Computed values

amorphous InGaZnO$_4$ generated with a cooling rate of 3 K/ps, H atom (neighbours Zn at 1.60 Å (which has 3 O), Ga at 1.97 Å (4 O), Zn at 2.24 Å (4 O); nearest O at 2.25 and 2.48 Å) at interstitial H (charge -1; as H on metal; nearest metals Zn at 1.6 Å, Ga at 2.0 Å, Zn at 2.2 Å, Zn at 2.8 Å and Ga at 2.9 Å)
functional: HSE06 on r2SCAN geometries
remark: such values missed their lab check, which had only other elements; a learned potential made the glass; usually not the lowest form at this charge
NQCC C_Q for ²H: 0.074 MHz
electric-field-gradient (EFG) asymmetry η: 0.19